First-principles data

Formula  System  Functional  Remark  Result
Ge–O bond scission by HCl in water for GeH(GeH3)2–OH (a cluster model of Ge)  associative mechanism, 3 additional explicit waters, preformed etchant complex at 1 mol/L  LC-ωPBE-D3(BJ)/SMD//B3LYP-D4  this method missed its lab check  G(reactant complex) − G(separated reactants) at 25 °C 5.7 kJ/mol; G_rel of the 1st TS (Ge–Cl formation with 2-fold H transfer, 25 °C, separated reactants as reference) 18.9 kJ/mol; free energy of the adduct intermediate relative to the isolated reactants at 25 °C -6.9 kJ/mol; ΔG of the product complex vs. separated reactants (25 °C) -7.9 kJ/mol
the aqueous cleavage of the Si-O bond of SiF2-O in the ring SiF2O(SiH2O)3 (a cluster model of SiO2) by OH⁻  3 further explicit waters, etchant at 1 mol/L, associative path  ωB97M-V/SMD//B3LYP-D4  this method missed its lab check  G(reactant complex) − G(separated reactants) at 25 °C 26.3 kJ/mol; Gibbs energy of activation for TS1 measured from the separated reactants (Si-O formation and H transfer, 25 °C) 36.2 kJ/mol; free energy of the adduct intermediate relative to the isolated reactants at 25 °C -63.3 kJ/mol; free energy of the second transition state (Si–O bond breaking) relative to the isolated reactants at 25 °C 3.0 kJ/mol; ΔG of the product complex vs. separated reactants (25 °C) -53.9 kJ/mol
Ge–Si oxidation reaction between HO2⁻ and the GeH(SiH3)(OH)–SiH3 molecular cluster model of SiGe in aqueous solution  1 M etchant, +3 explicit H2O, multi-step oxidation  ωB97M-V/SMD//B3LYP-D4  this method missed its lab check  G(reactant complex) − G(separated reactants) at 25 °C 21.5 kJ/mol; Gibbs energy change on forming the intermediate (bond not yet broken) from the isolated reactants at 25 °C 7.0 kJ/mol; Gibbs energy of the second transition state relative to the separated reactants (Ge-O forms, Ge-Si breaks and O-O breaks, 25 °C) 34.0 kJ/mol; ΔG of the product complex vs. separated reactants (25 °C) -449.4 kJ/mol
hydrolytic cleavage of the silicon–oxygen bond of the SiO2 model compound Si(OSiH3)3-OSiH3 by H3O⁺ in aqueous acid  with 3 extra explicit water molecules and 1 M etchant, via an associative route  LC-ωPBE-D3(BJ)/SMD//B3LYP-D4  this method missed its lab check; probably too high, as the hydronium must stay beside the bond  G(reactant complex) − G(separated reactants) at 25 °C 42.8 kJ/mol; Gibbs free energy of the first intermediate (adduct) relative to the separated reactants at 25 °C 94.7 kJ/mol; relative free energy of the second transition structure (H transfer) at 25 °C, with the sum of the isolated reactants set to zero 92.6 kJ/mol; relative Gibbs energy of the adduct INT2 (25 °C, separated reactants as zero) 82.7 kJ/mol; Gibbs free energy of TS3 (Si-O bond cleavage) relative to the separated reactants at 25 °C 86.0 kJ/mol; ΔG of the product complex vs. separated reactants (25 °C) 55.5 kJ/mol
oxidation of the Si-Sn bond in the SiGeSn cluster model Si(OH)3-SnH3 by aqueous peracetic acid  1 M etchant, +3 explicit H2O, multi-step oxidation  LC-ωPBE-D3(BJ)/SMD//B3LYP-D4  this method missed its lab check  G(reactant complex) − G(separated reactants) at 25 °C 12.2 kJ/mol; G(TS1) − G(separated reactants) for Si–O formation at 25 °C 66.9 kJ/mol; Gibbs free energy of the first intermediate (adduct) relative to the separated reactants at 25 °C 60.1 kJ/mol; free energy of the second transition state (Si–Sn bond breaking and hydrogen transfer) with respect to the isolated reactants at 25 °C 69.3 kJ/mol; free energy of intermediate 2, with the bond cleaved and a new group on the centre, relative to the isolated reactants at 25 °C 56.9 kJ/mol; Gibbs energy of the third transition state relative to the separated reactants (Sn-O forms and O-O breaks, 25 °C) 84.6 kJ/mol
Si–N bond cleavage by F⁻ in the silicon nitride cluster model Si(NH2)F2-N(SiH3)2 in aqueous solution  with 3 extra explicit water molecules and 1 M etchant, via an associative route  DLPNO-CCSD(T)/CBS//B3LYP-D4 plus ωB97M-V/SMD solvation  this method missed its lab check  G(reactant complex) − G(separated reactants) at 25 °C 29.9 kJ/mol; G(TS1) − G(separated reactants) for Si–F formation at 25 °C 48.9 kJ/mol; Gibbs free energy of the first intermediate (adduct) relative to the separated reactants at 25 °C -8.9 kJ/mol; ΔG‡ of TS2 measured from the separated reactants at 25 °C (Si–O formation with 2 H transfers) 55.4 kJ/mol; relative Gibbs energy of the adduct INT2 (25 °C, separated reactants as zero) -32.5 kJ/mol; ΔG(INT3, adduct) vs. separated reactants at 25 °C 34.4 kJ/mol
aqueous cleavage of the B-O bond of [B(OH)2F-OSiH3]⁻ (a cluster model of borosilicate glass) by acid hydrolysis with H3O⁺  with 3 extra water molecules treated explicitly, 1 mol L⁻¹ etchant, via a dissociative pathway  ωB97M-V/C-PCM//B3LYP-D4  this method missed its lab check  G(reactant complex) − G(separated reactants) at 25 °C -30.4 kJ/mol; Gibbs energy of the first transition state relative to the separated reactants (B-O breaks, 25 °C) -0.4 kJ/mol; G_rel of the intermediate (bond cleaved without replacement, T = 25 °C, isolated reactants as zero) -21.8 kJ/mol; ΔG_TS2 relative to the free reactants (B-O bond forming, T = 25 °C) -3.4 kJ/mol; ΔG of the product complex vs. separated reactants (25 °C) -14.3 kJ/mol
the aqueous cleavage of the Si-Si bond of Si(OH)3-SiH3 (a cluster model of silicon) by NH3  3 further explicit waters, etchant at 1 mol/L, associative path  PBE0-D3(BJ)/SMD//B3LYP-D4  this method missed its lab check  G(reactant complex) − G(separated reactants) at 25 °C 6.1 kJ/mol; G(TS1) − G(separated reactants) for Si–N formation at 25 °C 51.6 kJ/mol; Gibbs free energy of the first intermediate (adduct) relative to the separated reactants at 25 °C 45.5 kJ/mol; ΔG(TS2, Si–Si cleavage) vs. separated reactants at 25 °C 96.9 kJ/mol; free energy of intermediate 2, with the bond cleaved and a new group on the centre, relative to the isolated reactants at 25 °C 74.3 kJ/mol; Gibbs free energy of TS3 (H transfer) relative to the separated reactants at 25 °C 74.0 kJ/mol
the aqueous cleavage of the Si-N bond of Si(SiH3)(NH2)2-NHSiH3 (a cluster model of silicon-rich nitride) by HF with H3O⁺  3 further explicit waters, etchant at 1 mol/L, its parts already together, associative path  LC-ωPBE-D3(BJ)/SMD//B3LYP-D4  this method missed its lab check  G(reactant complex) − G(separated reactants) at 25 °C -27.6 kJ/mol; Gibbs free energy of the first intermediate (adduct) relative to the separated reactants at 25 °C -96.6 kJ/mol; ΔG_TS2 relative to the free reactants (Si-O bond forming, T = 25 °C) -67.8 kJ/mol; relative Gibbs energy of the adduct INT2 (25 °C, separated reactants as zero) -79.8 kJ/mol; ΔG(INT3, adduct) vs. separated reactants at 25 °C -66.2 kJ/mol; Gibbs free energy change at 25 °C from the separated reactants to transition state 4 (in which 2 H transfers occur) -65.9 kJ/mol
aqueous-phase scission of the gallium–nitrogen bond in Ga(OH)2(H2O)-NHGa(OH)2(H2O) (a molecular model for GaN) by NH3  3 additional explicit water molecules, 1 M etchant, pathway in which the metal first binds the incoming group  LC-ωPBE-D3(BJ)/SMD//B3LYP-D4  this method missed its lab check; includes the metal's uptake of water; the metal may hold too few waters; forms with a further bridge, which can be much lower, were left out  G(reactant complex) − G(separated reactants) at 25 °C -20.5 kJ/mol; G(TS1) − G(separated reactants) for Ga–N formation at 25 °C 22.8 kJ/mol; Gibbs free energy of the intermediate (bond intact, new non-water ligand on the metal) relative to the separated reactants at 25 °C -16.4 kJ/mol; free energy of the second transition state (Ga–N bond breaking) relative to the isolated reactants at 25 °C 43.9 kJ/mol; ΔG of the product complex vs. separated reactants (25 °C) -30.7 kJ/mol
aqueous-phase scission of the indium–oxygen bond in InF2(H2O)-OIn(OH)2(H2O) (a molecular model for In2O3) by HF  3 additional explicit water molecules, 1 M etchant, pathway in which the metal first binds the incoming group  LC-ωPBE-D3(BJ)/SMD//B3LYP-D4  this method missed its lab check; includes the metal's uptake of water; the metal may hold too few waters; forms with a further bridge, which can be much lower, were left out  G(reactant complex) − G(separated reactants) at 25 °C -57.4 kJ/mol; G(TS1) − G(separated reactants) for In–F formation at 25 °C -40.5 kJ/mol; Gibbs free energy of the intermediate (bond intact, new non-water ligand on the metal) relative to the separated reactants at 25 °C -92.5 kJ/mol; free energy of the second transition state (In–O bond breaking and hydrogen transfer) with respect to the isolated reactants at 25 °C -44.4 kJ/mol; ΔG of the product complex vs. separated reactants (25 °C) -53.3 kJ/mol
aqueous reaction of H3PO4 with Si(NH2)3–NHSi(OH)3 (a molecular model of silicon nitride) to cleave the Si–N linkage  with 3 extra explicit water molecules and 1 M etchant, via an associative route  LC-ωPBE-D3(BJ)/SMD//B3LYP-D4  this method missed its lab check  G(reactant complex) − G(separated reactants) at 25 °C -24.7 kJ/mol; Gibbs energy of activation for TS1 measured from the separated reactants (Si-O formation and H transfer, 25 °C) -1.3 kJ/mol; Gibbs free energy of the first intermediate (adduct) relative to the separated reactants at 25 °C -87.4 kJ/mol; relative free energy of the second transition structure (H transfer) at 25 °C, with the sum of the isolated reactants set to zero -38.6 kJ/mol; relative Gibbs energy of the adduct INT2 (25 °C, separated reactants as zero) -57.1 kJ/mol; ΔG(INT3, adduct) vs. separated reactants at 25 °C -60.4 kJ/mol
aqueous-phase scission of the silicon–germanium bond in SiH2(GeH3)-GeH3 (a molecular model for SiGe) by NH3  3 extra explicit H2O, [etchant] = 1 M, direct route, no adduct  PBE0-D3(BJ)/SMD//B3LYP-D4  this method missed its lab check  G(reactant complex) − G(separated reactants) at 25 °C 24.8 kJ/mol; ΔG(separated reactants → intermediate) at 25 °C, with the bond cleaved and a new substituent on the central atom 110.9 kJ/mol; relative free energy of the second transition structure (H transfer) at 25 °C, with the sum of the isolated reactants set to zero 120.8 kJ/mol; ΔG of the product complex vs. separated reactants (25 °C) 6.8 kJ/mol
H3O⁺-mediated Si–O bond hydrolysis in Si(CH3)3–OSiH3 (low-k SiCOH cluster model) in aqueous solution  3 extra explicit H2O, [etchant] = 1 M, direct route, no adduct  LC-ωPBE-D3(BJ)/SMD//B3LYP-D4  this method missed its lab check; probably too high, as the hydronium must stay beside the bond  G(reactant complex) − G(separated reactants) at 25 °C 37.9 kJ/mol; relative free energy of the TS (Si-O formation, Si-O cleavage and 2 H transfers, separated reactants = 0, 25 °C) 96.4 kJ/mol; ΔG of the product complex vs. separated reactants (25 °C) 49.6 kJ/mol
hydrolysis of the Si–F bond in SiH2(SiH3)–F (a cluster model of halogen-etched silicon) in aqueous solution  associative mechanism, in pure water, 3 extra water molecules treated explicitly  PBE0-D3(BJ)/SMD//B3LYP-D4  this method missed its lab check  G(reactant complex) − G(separated reactants) at 25 °C 19.5 kJ/mol; Gibbs free energy of the first intermediate (adduct) relative to the separated reactants at 25 °C 18.0 kJ/mol; relative Gibbs energy of the adduct INT2 (25 °C, separated reactants as zero) 59.0 kJ/mol; ΔG of the product complex vs. separated reactants (25 °C) 21.8 kJ/mol
wet chemical oxidation of the Ge-Si bond in SiGe (cluster model GeH2(SiH3)-SiH3) by aqueous H2O2  1 M etchant, +3 explicit H2O, multi-step oxidation  PBE0-D3(BJ)/SMD//B3LYP-D4  this method missed its lab check  G(reactant complex) − G(separated reactants) at 25 °C 27.9 kJ/mol; Gibbs energy change on forming the intermediate (bond not yet broken) from the isolated reactants at 25 °C 96.4 kJ/mol; Gibbs energy of the second transition state relative to the separated reactants (Ge-O forms, Ge-Si breaks, O-O breaks and 2 H transfers, 25 °C) 115.7 kJ/mol; ΔG of the product complex vs. separated reactants (25 °C) -379.4 kJ/mol